Calculated properties

We ran DFT (r2SCAN) on ScZn2Si2 [C2/m, monoclinic] and found that its rigidity modulus is 48.5 GPa, its Young's modulus E is 123 GPa, its Poisson's ratio σ is 0.27, its density ρ is 4.58 g/cm^3, its incompressibility K is 81.4 GPa and its universal anisotropic index is 1.2.
We ran DFT (r2SCAN) on YMnFeB2 [I-4m2] and found that its rigidity modulus is 93.1 GPa, its Young's modulus E is 224 GPa, its Poisson's ratio σ is 0.20, its density ρ is 5.96 g/cm^3, its incompressibility K is 123 GPa and its universal anisotropic index is 0.79.
When Sr2MgGa [Fm-3m, cubic] is calculated with DFT (r2SCAN), the rigidity modulus is 17.6 GPa, the Young's modulus E is 43.2 GPa, the Poisson's ratio σ is 0.23, the density ρ is 3.47 g/cm^3, the incompressibility K is 26.3 GPa and the universal anisotropic index is 1.5.
We ran DFT (r2SCAN) on SrMg2N2 [P-3m1, trigonal] and found that its rigidity modulus is 77.5 GPa, its Young's modulus E is 185 GPa, its Poisson's ratio σ is 0.20, its density ρ is 3.80 g/cm^3, its incompressibility K is 102 GPa and its universal anisotropic index is 0.20.
When HfCu6Si2 [P4/mmm] is calculated with DFT (r2SCAN), the rigidity modulus is 57.3 GPa, the Young's modulus E is 154 GPa, the Poisson's ratio σ is 0.34, the density ρ is 8.80 g/cm^3, the incompressibility K is 159 GPa and the universal anisotropic index is 1.3.
We ran DFT (r2SCAN) on Y4Cu7O16 [P-1, triclinic] and found that its rigidity modulus is 63.1 GPa, its Young's modulus E is 166 GPa, its Poisson's ratio σ is 0.32, its density ρ is 5.85 g/cm^3, its incompressibility K is 147 GPa and its universal anisotropic index is 1.0.
We ran r²SCAN+rVV10 on CoAl2Se4 [R-3m, rhombohedral] and found that its rigidity modulus is 20.8 GPa, its Young's modulus E is 52.7 GPa, its Poisson's ratio σ is 0.27, its density ρ is 4.45 g/cm^3, its incompressibility K is 34.9 GPa and its universal anisotropic index is 2.0.
We ran DFT (r2SCAN) on SrMgPt2Al [I-4m2, tetragonal] and found that its rigidity modulus is 31.1 GPa, its Young's modulus E is 83.7 GPa, its Poisson's ratio σ is 0.35, its density ρ is 8.56 g/cm^3, its incompressibility K is 89.6 GPa and its universal anisotropic index is 0.12.
When C12H12CdO6 [C2/c, monoclinic] is calculated with r²SCAN+rVV10, the rigidity modulus is 7.8 GPa, the Young's modulus E is 20.4 GPa, the Poisson's ratio σ is 0.30, the density ρ is 2.07 g/cm^3, the incompressibility K is 15.6 GPa and the universal anisotropic index is 2.0.
When zinc-blende BeSe [F-43m] is calculated with DFT (r2SCAN), the rigidity modulus is 56.9 GPa, the Young's modulus E is 138 GPa, the Poisson's ratio σ is 0.21, the density ρ is 4.25 g/cm^3, the incompressibility K is 79.6 GPa and the universal anisotropic index is 0.36. Experiment gives BeSe (F-43m) a density of 4.315 g/cm³ (sphalerite) and a bulk modulus of 92.2 GPa.
When Ba8ZnSn2 [C2/m, monoclinic] is calculated with DFT (r2SCAN), the rigidity modulus is 9.5 GPa, the Young's modulus E is 23.5 GPa, the Poisson's ratio σ is 0.24, the density ρ is 4.60 g/cm^3, the incompressibility K is 14.7 GPa and the universal anisotropic index is 0.54.
When Mg2ZnMoN4 [I-42m] is calculated with DFT (r2SCAN), the rigidity modulus is 63.7 GPa, the Young's modulus E is 166 GPa, the Poisson's ratio σ is 0.30, the density ρ is 4.40 g/cm^3, the incompressibility K is 140 GPa and the universal anisotropic index is 0.66.